| Crystal | Space group | Theory | Result |
|---|---|---|---|
| Ag2CdGeTe2Se2 | C2 | the study of doping limits (r²SCAN, against HSE06's band edges) | Fermi-level limit for hole doping, measured upward from the top of the valence band 0.31 eV; depth of the n-type pinning level below the bottom of the conduction band 0.13 eV |
| ErMoO4Br | P-1 | the study of doping limits (r²SCAN, against HSE06's band edges) | Fermi-level limit for hole doping, measured upward from the top of the valence band 0.35 eV |
| Sc3InS6 | I41/amd | the study of doping limits (r²SCAN, against HSE06's band edges) | Fermi-level limit for hole doping, measured upward from the top of the valence band 1.02 eV; depth of the n-type pinning level below the bottom of the conduction band -0.51 eV |
| stannite Cu2MgSnSe4 | - | the study of doping limits (r²SCAN, against HSE06's band edges) | Fermi-level limit for hole doping, measured upward from the top of the valence band 0.22 eV; depth of the n-type pinning level below the bottom of the conduction band 0.23 eV |
| Ag2InGaS4 | I-4 | the study of doping limits (r²SCAN, against HSE06's band edges) | Fermi-level limit for hole doping, measured upward from the top of the valence band 0.11 eV; depth of the n-type pinning level below the bottom of the conduction band 0.19 eV; larger of the n-type and p-type doping limits 0.19 eV |
| Ag2ZnSiTe4 | I-42m | the study of doping limits (r²SCAN+rVV10, against HSE06's band edges) | Fermi-level limit for hole doping, measured upward from the top of the valence band -0.12 eV; depth of the n-type pinning level below the bottom of the conduction band 0.71 eV |
| BaGe7N10 | Pc | the study of doping limits (r²SCAN, against HSE06's band edges) | Fermi-level limit for hole doping, measured upward from the top of the valence band 0.98 eV |
| SmBiS3 | Pnma | the study of doping limits (r²SCAN+rVV10, against HSE06's band edges) | Fermi-level limit for hole doping, measured upward from the top of the valence band 0.29 eV; depth of the n-type pinning level below the bottom of the conduction band 0.42 eV |
| SrAg2SiSe4 | I-42m | the study of doping limits (r²SCAN, against HSE06's band edges) | Fermi-level limit for hole doping, measured upward from the top of the valence band -1.01 eV; depth of the n-type pinning level below the bottom of the conduction band 0.80 eV; larger of the n-type and p-type doping limits 0.80 eV |
| rhombohedral LaAlO3 | - | the study of doping limits (r²SCAN, against HSE06's band edges) | Fermi-level limit for hole doping, measured upward from the top of the valence band 0.91 eV; depth of the n-type pinning level below the bottom of the conduction band 0.11 eV |
| SnTe | R3m | the study of doping limits (r²SCAN+rVV10, against HSE06's band edges) | Fermi-level limit for hole doping, measured upward from the top of the valence band -0.83 eV; depth of the n-type pinning level below the bottom of the conduction band 0.36 eV |
| CdIn4Sb4Se | Cm | the study of doping limits (r²SCAN, against HSE06's band edges) | Fermi-level limit for hole doping, measured upward from the top of the valence band -0.04 eV; depth of the n-type pinning level below the bottom of the conduction band -0.47 eV |
| sulvanite-type Cu3TaSe4 | - | the study of doping limits (r²SCAN, against HSE06's band edges) | Fermi-level limit for hole doping, measured upward from the top of the valence band -0.52 eV; depth of the n-type pinning level below the bottom of the conduction band 0.71 eV |
| Sr4CaO5 | R-3m | the study of doping limits (r²SCAN, against HSE06's band edges) | Fermi-level limit for hole doping, measured upward from the top of the valence band 0.27 eV; depth of the n-type pinning level below the bottom of the conduction band -0.22 eV |
| LiPr2NbO6 | P2_1/c | the study of doping limits (r²SCAN, against HSE06's band edges) | Fermi-level limit for hole doping, measured upward from the top of the valence band 1.68 eV; depth of the n-type pinning level below the bottom of the conduction band 0.61 eV |
| bixbyite Y2O3 | - | the study of doping limits (r²SCAN, against HSE06's band edges) | Fermi-level limit for hole doping, measured upward from the top of the valence band 0.64 eV; depth of the n-type pinning level below the bottom of the conduction band 0.02 eV |